Calculated properties

According to r2SCAN+rVV10, a surface Ni atom (bonded to 5 Si, and to Al of the adsorbate; 0.1 Å below the adsorbate-free surface's top heavy atom) beside intact adsorbed AlEt3 on clean NiSi(010) surface (indexed in Pnma with b as the shortest axis) (0.89 nm⁻² coverage) (remark: the thin slab distorts; the surface is metastable, as it has a lower form; at best metastable, as a reacted form is lower) has a min. Ni-Si bond distance of 2.27 Å, a d_max(Ni–Si) of 2.53 Å and a Ni–Al bond length to the adsorbate of 2.59 Å.